Compound	System	Functional	Remark	Reverse activation barrier from the separately adsorbed products [eV]
HCl(ads) → Cl(ads) + H(ads) on Mo(110) with 8.9 Cl atoms per nm² preadsorbed	1.12 nm² cell	rev-vdW-DF2	this method missed its lab check on clean surfaces' barriers; the layer rearranges into a higher form than its reference, and a lower one may exist; the barrier may be too high, as the path starts above the reactants' lowest state	1.39